Relaxed structures from a DFT study of atomic H adsorbed on Ni-terminated δ-Ni2Si(100) (axes b < a < c) precovered with 19.1 Si per nm²

They can include metastable forms and reference structures, such as a clean host or a free molecule. Learned potentials proposed many of the starting structures, and made any amorphous part.

A slab (HNi48Si44), relaxed in rev-vdW-DF2 with the first 32 atoms held:
93
Lattice="10.2355 0 0 -0.551 10.2207 0 0 0 25" pbc="T T F"
Ni 0.311 1.679 6
Ni 7.85 4.234 6
Ni 5.154 6.789 6
Ni 2.457 9.344 6
Ni 4.737 0.949 6.646
Ni 2.041 3.504 6.646
Ni 9.58 6.059 6.646
Ni 6.883 8.614 6.646
Si 9.008 0.055 6.872
Si 6.311 2.61 6.872
Si 3.615 5.165 6.872
Si 0.918 7.72 6.872
Si 2.542 1.332 7.232
Si -0.155 3.887 7.232
Si 7.384 6.443 7.232
Si 4.687 8.998 7.232
Ni 8.507 2.226 7.459
Ni 5.81 4.782 7.459
Ni 3.114 7.337 7.459
Ni 0.417 9.892 7.459
Ni 6.777 0.401 8.104
Ni 4.081 2.956 8.104
Ni 1.384 5.511 8.104
Ni 8.923 8.067 8.104
Ni 0.762 2.154 8.508
Ni 8.3 4.709 8.508
Ni 5.604 7.264 8.508
Ni 2.907 9.819 8.508
Ni 9.268 0.329 9.154
Ni 6.571 2.884 9.154
Ni 3.874 5.439 9.154
Ni 1.178 7.994 9.154
Si 5.009 1.221 9.307
Si 2.314 3.788 9.3
Si 9.849 6.34 9.272
Si 7.143 8.897 9.317
Si 8.754 2.513 9.7
Si 6.055 5.074 9.702
Si 3.388 7.617 9.674
Si 0.69 10.151 9.725
Ni 2.812 1.605 9.887
Ni 0.117 4.167 9.891
Ni 7.644 6.721 9.897
Ni 4.95 9.266 9.95
Ni 9.425 8.539 10.638
Ni 7.224 0.931 10.671
Ni 4.566 3.478 10.652
Ni 1.899 6.056 10.661
Ni 0.198 1.6 11.058
Ni 7.701 4.133 11.12
Ni 2.386 9.171 11.148
Ni 4.997 6.693 11.173
Ni 1.978 3.403 11.529
Ni 9.579 6 11.516
Ni 4.725 0.88 11.581
Ni 6.837 8.58 11.612
Si 8.38 10.2 11.932
Si 3.508 5.074 12.041
Si 2.493 1.211 12.1
Si 6.181 2.562 12.067
Si 10.016 3.815 12.111
Si 7.328 6.353 12.092
Si 0.883 7.583 12.105
Si 4.596 8.893 12.19
Ni 8.449 2.228 12.642
Ni 0.374 9.842 12.581
Ni 5.729 4.82 12.808
Ni 3.064 7.322 12.969
Ni 3.932 2.87 13.081
Ni 1.381 5.271 13.108
Ni 8.922 7.904 13.1
Ni 6.62 0.265 13.321
Si 0.038 1.421 13.742
Si 7.782 4.278 13.71
Si 4.468 0.743 14.009
Si 9.513 5.844 14.004
Si 5.11 6.76 13.955
Si 6.854 8.33 13.989
Si 2.228 9.271 14.032
Si 1.748 3.017 14.109
Si 7.64 1.961 14.742
Si -0.067 9.311 14.837
Si 4.628 4.314 14.894
Si 2.641 5.721 15.103
Si 3.589 2.299 15.539
Si 0.626 4.6 15.54
Si 8.655 7.582 15.524
Si 3.5 7.824 15.465
Si 6.87 10.005 15.634
Si 6.934 3.851 15.918
Si 9.539 0.85 16.13
H 5.851 9.98 16.728
Si 9.184 3.218 16.764

A slab (HNi48Si44), relaxed in rev-vdW-DF2 with the first 32 atoms held:
93
Lattice="10.2355 0 0 -0.551 10.2207 0 0 0 25" pbc="T T F"
Ni 0.311 1.679 6
Ni 7.85 4.234 6
Ni 5.154 6.789 6
Ni 2.457 9.344 6
Ni 4.737 0.949 6.646
Ni 2.041 3.504 6.646
Ni 9.58 6.059 6.646
Ni 6.883 8.614 6.646
Si 9.008 0.055 6.872
Si 6.311 2.61 6.872
Si 3.615 5.165 6.872
Si 0.918 7.72 6.872
Si 2.542 1.332 7.232
Si -0.155 3.887 7.232
Si 7.384 6.443 7.232
Si 4.687 8.998 7.232
Ni 8.507 2.226 7.459
Ni 5.81 4.782 7.459
Ni 3.114 7.337 7.459
Ni 0.417 9.892 7.459
Ni 6.777 0.401 8.104
Ni 4.081 2.956 8.104
Ni 1.384 5.511 8.104
Ni 8.923 8.067 8.104
Ni 0.762 2.154 8.508
Ni 8.3 4.709 8.508
Ni 5.604 7.264 8.508
Ni 2.907 9.819 8.508
Ni 9.268 0.329 9.154
Ni 6.571 2.884 9.154
Ni 3.874 5.439 9.154
Ni 1.178 7.994 9.154
Si 5.018 1.225 9.297
Si 2.309 3.799 9.3
Si 9.845 6.34 9.289
Si 7.144 8.902 9.341
Si 8.748 2.519 9.686
Si 6.059 5.068 9.725
Si 3.391 7.611 9.665
Si 0.693 10.148 9.724
Ni 2.818 1.626 9.846
Ni 0.105 4.164 9.9
Ni 7.633 6.72 9.913
Ni 4.953 9.271 9.957
Ni 9.418 8.521 10.618
Ni 7.241 0.978 10.733
Ni 4.606 3.471 10.679
Ni 1.879 6.043 10.653
Ni 0.178 1.593 11.057
Ni 2.404 9.148 11.108
Ni 7.677 4.06 11.173
Ni 4.971 6.703 11.192
Ni 1.966 3.428 11.535
Ni 9.528 5.982 11.542
Ni 4.708 0.905 11.552
Ni 6.787 8.581 11.632
Si 8.378 10.163 11.933
Si 2.498 1.213 12.013
Si 3.476 5.096 12.044
Si 9.956 3.779 12.115
Si 7.299 6.348 12.125
Si 0.86 7.559 12.098
Si 6.196 2.527 12.206
Si 4.555 8.916 12.202
Ni 0.438 9.785 12.521
Ni 8.478 2.126 12.834
Ni 5.697 4.815 12.774
Ni 3.019 7.354 13.025
Ni 3.898 2.91 13.108
Ni 1.292 5.308 13.127
Ni 8.862 8.007 13.089
Ni 6.52 0.329 13.336
Si 0.316 1.487 13.469
Si 7.723 4.148 13.742
Si 4.273 0.723 13.866
Si 5.113 6.786 13.893
Si 9.366 5.872 13.965
Si 1.816 3.131 14.094
Si 6.802 8.41 14.065
Si 2.111 9.239 14.219
Si -0.236 9.426 14.792
Si 4.642 4.471 14.911
Si 2.648 5.834 15.101
Si 8.932 1.177 15.176
Si 6.001 1.65 15.342
Si 0.621 4.709 15.474
Si 8.644 7.577 15.509
Si 3.571 7.899 15.516
Si 3.641 2.397 15.593
Si 6.876 3.794 15.919
Si 6.61 9.951 15.877
Si 9.185 3.203 16.421
H 9.545 2.966 17.863

A slab (HNi48Si44), relaxed in rev-vdW-DF2 with the first 32 atoms held:
93
Lattice="10.2355 0 0 -0.551 10.2207 0 0 0 25" pbc="T T F"
Ni 0.311 1.679 6
Ni 7.85 4.234 6
Ni 5.154 6.789 6
Ni 2.457 9.344 6
Ni 4.737 0.949 6.646
Ni 2.041 3.504 6.646
Ni 9.58 6.059 6.646
Ni 6.883 8.614 6.646
Si 9.008 0.055 6.872
Si 6.311 2.61 6.872
Si 3.615 5.165 6.872
Si 0.918 7.72 6.872
Si 2.542 1.332 7.232
Si -0.155 3.887 7.232
Si 7.384 6.443 7.232
Si 4.687 8.998 7.232
Ni 8.507 2.226 7.459
Ni 5.81 4.782 7.459
Ni 3.114 7.337 7.459
Ni 0.417 9.892 7.459
Ni 6.777 0.401 8.104
Ni 4.081 2.956 8.104
Ni 1.384 5.511 8.104
Ni 8.923 8.067 8.104
Ni 0.762 2.154 8.508
Ni 8.3 4.709 8.508
Ni 5.604 7.264 8.508
Ni 2.907 9.819 8.508
Ni 9.268 0.329 9.154
Ni 6.571 2.884 9.154
Ni 3.874 5.439 9.154
Ni 1.178 7.994 9.154
Si 5.02 1.223 9.297
Si 2.315 3.793 9.294
Si 9.846 6.348 9.287
Si 7.149 8.91 9.351
Si 8.755 2.508 9.688
Si 6.06 5.065 9.733
Si 3.383 7.616 9.662
Si 0.683 10.147 9.726
Ni 2.813 1.612 9.85
Ni 0.108 4.166 9.875
Ni 7.641 6.726 9.896
Ni 4.955 9.269 9.954
Ni 4.592 3.448 10.647
Ni 7.282 0.959 10.732
Ni 1.868 6.03 10.653
Ni 9.391 8.575 10.66
Ni 0.13 1.529 11.111
Ni 2.383 9.127 11.142
Ni 7.683 4.043 11.171
Ni 4.953 6.714 11.174
Ni 4.693 0.874 11.545
Ni 1.937 3.38 11.523
Ni 9.506 5.959 11.532
Ni 6.81 8.568 11.628
Si 2.453 1.176 12.023
Si 3.453 5.054 12.015
Si 9.952 3.749 12.071
Si 7.285 6.347 12.093
Si 0.845 7.541 12.075
Si 8.337 10.17 12.133
Si 6.2 2.497 12.175
Si 4.577 8.896 12.199
Ni 0.421 9.754 12.619
Ni 5.676 4.808 12.682
Ni 8.479 2.216 12.906
Ni 3.038 7.304 12.994
Ni 3.902 2.845 13.054
Ni 1.245 5.275 13.098
Ni 8.861 7.923 13.119
Ni 6.63 0.277 13.284
Si 0.223 1.38 13.661
Si 7.531 4.151 13.844
Si 4.375 0.705 13.878
Si 5.126 6.747 13.916
Si 1.812 3.07 14.016
Si 9.317 5.747 13.951
Si 6.834 8.367 14.121
Si 2.211 9.191 14.184
Si 4.659 4.399 14.811
Si -0.103 9.148 14.838
Si 2.634 5.73 14.993
Si 6.189 1.551 15.25
Si 9.058 2.778 15.265
Si 3.656 2.37 15.532
Si 0.59 4.576 15.454
Si 8.671 7.383 15.543
Si 3.552 7.778 15.523
Si 6.723 9.872 15.951
Si 9.485 0.567 16.095
Si 6.763 3.687 16.105
H 10.071 0.595 17.481

A slab (HNi48Si44), relaxed in rev-vdW-DF2 with the first 32 atoms held:
93
Lattice="10.2355 0 0 -0.551 10.2207 0 0 0 25" pbc="T T F"
Ni 0.311 1.679 6
Ni 7.85 4.234 6
Ni 5.154 6.789 6
Ni 2.457 9.344 6
Ni 4.737 0.949 6.646
Ni 2.041 3.504 6.646
Ni 9.58 6.059 6.646
Ni 6.883 8.614 6.646
Si 9.008 0.055 6.872
Si 6.311 2.61 6.872
Si 3.615 5.165 6.872
Si 0.918 7.72 6.872
Si 2.542 1.332 7.232
Si -0.155 3.887 7.232
Si 7.384 6.443 7.232
Si 4.687 8.998 7.232
Ni 8.507 2.226 7.459
Ni 5.81 4.782 7.459
Ni 3.114 7.337 7.459
Ni 0.417 9.892 7.459
Ni 6.777 0.401 8.104
Ni 4.081 2.956 8.104
Ni 1.384 5.511 8.104
Ni 8.923 8.067 8.104
Ni 0.762 2.154 8.508
Ni 8.3 4.709 8.508
Ni 5.604 7.264 8.508
Ni 2.907 9.819 8.508
Ni 9.268 0.329 9.154
Ni 6.571 2.884 9.154
Ni 3.874 5.439 9.154
Ni 1.178 7.994 9.154
Si 5.003 1.23 9.288
Si 2.304 3.784 9.305
Si 9.849 6.345 9.311
Si 7.159 8.907 9.361
Si 8.771 2.495 9.703
Si 6.087 5.052 9.701
Si 3.364 7.634 9.705
Si 0.668 10.166 9.692
Ni 2.791 1.602 9.916
Ni 0.103 4.16 9.919
Ni 7.65 6.733 9.908
Ni 4.959 9.282 9.903
Ni 4.606 3.427 10.633
Ni 1.833 6.078 10.648
Ni 7.25 0.94 10.673
Ni 9.461 8.567 10.694
Ni 7.739 4.074 11.124
Ni 5.056 6.692 11.062
Ni 2.256 9.201 11.139
Ni 0.158 1.505 11.197
Ni 4.652 0.906 11.543
Ni 1.972 3.409 11.548
Ni 9.546 5.989 11.565
Ni 6.762 8.512 11.635
Si 3.533 5.068 11.877
Si 8.325 10.117 12.011
Si 2.417 1.201 12.136
Si 6.187 2.464 12.15
Si 10.014 3.787 12.148
Si 7.327 6.297 12.099
Si 4.522 8.947 12.107
Si 0.811 7.599 12.203
Ni 8.417 2.148 12.737
Ni 5.775 4.684 12.682
Ni 3.078 7.32 12.702
Ni 0.316 9.805 12.9
Ni 3.901 2.933 13.117
Ni 1.422 5.397 13.099
Ni 8.767 7.915 13.147
Ni 6.615 0.199 13.211
Si 5.099 6.694 13.503
Si 0.2 1.601 13.733
Si 7.858 4.152 13.67
Si 4.444 0.814 13.927
Si 2.29 9.252 13.873
Si 9.575 5.838 14.044
Si 1.81 3.254 14.161
Si 6.713 8.265 14.191
Si 8.216 1.16 14.828
Si 4.788 4.545 14.873
Si 2.997 6.204 14.904
Si 9.28 9.513 14.896
Si 5.262 9.638 15.455
Si 3.769 2.489 15.573
Si 1.037 5.007 15.566
Si 8.415 7.263 15.636
Si 7.001 4.822 15.791
Si 3.219 8.352 15.851
Si 5.911 1.601 16.357
Si 7.904 2.731 16.674
H 2.694 8.657 17.232

A slab (Ni48Si44), relaxed in rev-vdW-DF2 with the first 32 atoms held:
92
Lattice="10.2355 0 0 -0.551 10.2207 0 0 0 25" pbc="T T F"
Ni 0.311 1.679 6
Ni 7.85 4.234 6
Ni 5.154 6.789 6
Ni 2.457 9.344 6
Ni 4.737 0.949 6.646
Ni 2.041 3.504 6.646
Ni 9.58 6.059 6.646
Ni 6.883 8.614 6.646
Si 9.008 0.055 6.872
Si 6.311 2.61 6.872
Si 3.615 5.165 6.872
Si 0.918 7.72 6.872
Si 2.542 1.332 7.232
Si -0.155 3.887 7.232
Si 7.384 6.443 7.232
Si 4.687 8.998 7.232
Ni 8.507 2.226 7.459
Ni 5.81 4.782 7.459
Ni 3.114 7.337 7.459
Ni 0.417 9.892 7.459
Ni 6.777 0.401 8.104
Ni 4.081 2.956 8.104
Ni 1.384 5.511 8.104
Ni 8.923 8.067 8.104
Ni 0.762 2.154 8.508
Ni 8.3 4.709 8.508
Ni 5.604 7.264 8.508
Ni 2.907 9.819 8.508
Ni 9.268 0.329 9.154
Ni 6.571 2.884 9.154
Ni 3.874 5.439 9.154
Ni 1.178 7.994 9.154
Si 5.011 1.223 9.291
Si 2.309 3.792 9.278
Si 9.845 6.343 9.287
Si 7.149 8.897 9.344
Si 8.743 2.501 9.74
Si 6.05 5.086 9.704
Si 3.384 7.615 9.677
Si 0.699 10.141 9.706
Ni 2.811 1.618 9.867
Ni 0.111 4.165 9.89
Ni 7.644 6.724 9.928
Ni 4.946 9.26 9.947
Ni 7.207 0.899 10.662
Ni 4.596 3.483 10.671
Ni 1.895 6.058 10.662
Ni 9.439 8.558 10.663
Ni 0.257 1.56 11.039
Ni 7.678 4.186 11.093
Ni 2.369 9.153 11.145
Ni 4.991 6.711 11.187
Ni 4.681 0.898 11.542
Ni 2.001 3.446 11.507
Ni 9.585 5.998 11.533
Ni 6.825 8.573 11.632
Si 8.382 10.178 11.982
Si 2.452 1.223 12.059
Si 6.193 2.537 12.117
Si -0.206 3.805 12.11
Si 3.513 5.099 12.051
Si 0.883 7.586 12.133
Si 7.345 6.356 12.15
Si 4.58 8.91 12.189
Ni 8.465 2.209 12.452
Ni 0.407 9.827 12.669
Ni 5.731 4.814 12.789
Ni 3.064 7.336 13.01
Ni 3.887 2.883 13.104
Ni 1.359 5.31 13.121
Ni 8.908 7.938 13.126
Ni 6.596 0.304 13.248
Si 0.048 1.511 13.625
Si 7.794 4.075 13.671
Si 4.362 0.709 13.85
Si 5.163 6.784 13.917
Si 1.761 3.071 14.044
Si 9.431 5.781 13.991
Si 6.862 8.406 14.071
Si 2.194 9.229 14.177
Si 4.732 4.408 14.937
Si -0.099 9.328 14.955
Si 2.661 5.741 15.121
Si 6.101 1.543 15.287
Si 0.659 4.592 15.54
Si 8.71 7.487 15.528
Si 3.58 7.818 15.501
Si 3.674 2.356 15.557
Si 9.386 1.015 15.765
Si 6.996 3.65 15.844
Si 6.82 9.963 15.845
Si 9.274 3.183 16.824
